Task: estimate the r2SCAN result for N on Si's site with added H near the interface of Si4O5N2 on Si(001) (2.1 Å into the Si from interface 1) (remark: one site in one model; includes a wider rearrangement of the stack; the passivant doesn't stay bonded at the defect; not checked against measurements).
Answer: binding energy referenced to interstitial hydrogen 5.5 Å inside the silicon (positive when bound, Fermi level at the silicon valence band edge) 1.40 eV, E_bind w.r.t. interstitial H lying 5.5 Å into the Si (mid-gap Fermi energy in Si, positive for exothermic binding) 2.16 eV and E_b (relative to H_i at 5.5 Å depth in Si, E_F = E_C of Si, positive if bound) 2.54 eV